Ru<sub>3</sub>Rh<sub>2</sub>CoAl<sub>6</sub> (space group Immm) by MACE-MPA-0 (machine-learned potential) -> lowest optical phonon frequency at Γ (imaginary shown as negative) 139.5 cm-1
Sr<sub>2</sub>Pt<sub>4</sub>Ga<sub>3</sub>As (space group C222), neutral vacancy on the Ga sublattice (5-fold site), 30-atom cell, from the pure elements by r2SCAN+SOC (remark: doubtful: it includes the strain energy of another functional's geometry) -> defect formation enthalpy ΔH<sub>f</sub> 2.07 eV
SrGaSiH (space group P3m1) by GW (G0W0@PBE) -> calculated lowest direct bandgap 1.657 eV
MgCdZnSe3 (space group P3m1), As substituting for Se (next to 1 Cd and 3 Mg), 1 in 12 by r²SCAN -> energy of substitution 2.83 eV
cadmoselite (CdSe), Hg substitutional on Cd, 1 in 18 by TM (remark: doubtful: it includes the strain energy of another functional's geometry) -> energy of substitution 0.83 eV
YGa<sub>6</sub> (space group P4/nbm), (101) face, 11.6 Å film by mBEEF -> WF 4.21 eV
BaCuSi (space group P-6m2), (11-20) face, 6.2 Å film by LDA -> WF 2.97 eV
RbKSb2S4 (space group C2), (100) surface, 19.0 Å film by HSE -> ionization potential 5.21 eV
CaRu<sub>2</sub>O<sub>6</sub> (space group P-31m) by MACE-MPA-0 (machine-learned potential) -> bulk modulus 68 GPa
ordered ScSe<sub>0.5</sub>S<sub>0.5</sub> (space group P6<sub>3</sub>/mmc), (11-20) face, 5.5 Å film by HSE -> calculated VBM–CBM gap 0.00 eV
T′-La<sub>2</sub>CuO<sub>4</sub>, As substitutional on O (6-fold site), 1 in 20 by r2SCAN+D3(BJ)-ATM -> energy of substitution 4.91 eV
Ru<sub>2</sub>RhPt (space group P4mm), neutral vacancy on the Ru sublattice (next to 4 Rh and 8 Ru), 32-atom cell by GGA-PBEsol -> density of states within about 0.4 eV of the Fermi energy 1.147 states/eV per atom
6R-TaSe2 (space group R3m), P substituting for Se (site 4 of 4), 6.25% P by r2SCAN+D3(BJ) -> cell parameter a 3.466 angstrom, c-axis length 37.53 angstrom, avg. dopant–NN distance (3 neighbors) 2.439 angstrom, relative variation of the volume per atom -0.898 %
Rb2NiSb2 (space group Cmcm), (100) surface, 11.0 Å film by r²SCAN -> surface energy per unit area 0.29 J m⁻²
ScFeSi (space group P4/nmm), Cu substitutional on Fe, 1 in 8 by optPBE-vdW -> density of states within about 0.4 eV of the Fermi energy 0.799 states/eV per atom
NbW<sub>3</sub>S<sub>7</sub>Te (space group P3m1), P substitutional on S (site 4 of 7), 1 in 21 by SevenNet-0 (machine-learned potential) (remark: doubtful: it includes the strain energy of another functional's geometry) -> energy of substitution 1.00 eV
Ti<sub>8</sub>C<sub>4</sub>N<sub>3</sub>O (space group R-3m), B substitutional on C (site 1 of 2), 1 in 8 by HISS -> density of states within about 0.4 eV of the Fermi energy 0.235 states/eV per atom
BaMnPtO<sub>6</sub> (space group P312) by r²SCAN -> total magnetic moment per atom 0.11 Bohr magnetons per atom
La6As3BiSb2 (space group C2/m) by GGA-PBEsol -> mass per unit volume 6.663 g/cm3, mean nearest-neighbor separation 3.144 angstrom, cell parameter a 14.11 angstrom, cell length b 6.302 angstrom, c-axis length 8.930 angstrom, conventional-cell β 108.5 °
BaGeAs<sub>2</sub> (space group I-42d), (110) face, 13.2 Å film by GGA-PBEsol -> electron affinity 3.38 eV
V<sub>2</sub>GaC (space group P6<sub>3</sub>/mmc), S substitutional on C, 1 in 8 by r2SCAN+SOC -> density of states within about 0.4 eV of the Fermi energy 0.601 states/eV per atom
Ga<sub>3</sub>Al<sub>3</sub>As<sub>4</sub>Sb<sub>2</sub> (space group Pmm2), neutral Ga self-interstitial, 24-atom cell, from the pure elements by LDA (remark: doubtful: it includes the strain energy of another functional's geometry) -> defect formation enthalpy ΔH<sub>f</sub> 1.73 eV
ScTiSnN (space group P6<sub>3</sub>mc), (11-20) face, 7.9 Å film by r2SCAN+SOC (remark: doubtful: it includes the strain energy of another functional's geometry) -> surface energy per unit area 1.48 J m⁻²
Ta<sub>8</sub>Au (space group I4/mmm) by r²SCAN -> calculated VBM–CBM gap 0.00 eV
Ag3NO3Se (space group R3c), Sb substituting for Se, 1 in 4 by HSE -> calculated maximum gap around the Fermi energy 1.509 eV, calculated occupied-unoccupied gap 0.000 eV
ordered CaZn<sub>2</sub>In<sub>0.5</sub>Ga<sub>1.5</sub> (space group P-4m2), Sn substitutional on In, 1 in 4 by PET-MAD-S 1.6 (machine-learned potential) -> energy of substitution 0.08 eV
Au<sub>3</sub>Sn<sub>2</sub>Bi (space group P2<sub>1</sub>/m), (010) face, 8.4 Å film by WC (remark: doubtful: it includes the strain energy of another functional's geometry) -> surface energy per unit area 0.75 J m⁻²
Ba<sub>8</sub>Cu<sub>5</sub>AuZn<sub>2</sub> (space group Fmm2) by AM05 -> density of states within about 0.4 eV of the Fermi energy 0.691 states/eV per atom
CuSiAsS (space group R3m), (11-20) surface, 3.8 Å film by r²SCAN -> electron affinity 4.03 eV
MoAl (space group Fd-3m), (001) face, 9.3 Å film by EAM (force field) -> surface energy per unit area 1.64 J m⁻²
Fe<sub>7</sub>Pt<sub>3</sub>Ni<sub>2</sub> (space group P2/m), neutral vacancy on the Ni sublattice, 24-atom cell by r²SCAN -> density of states within about 0.4 eV of the Fermi energy 0.667 states/eV per atom, spin polarization P close to the Fermi level -60.10 %, total spin magnetic moment of the cell 47.15 μB, largest local spin magnetic moment μ<sub>spin</sub> 3.189 μB
Ni<sub>3</sub>In<sub>4</sub> (space group C2/m), (110) face, 11.6 Å film by GGA-PBEsol -> WF 4.19 eV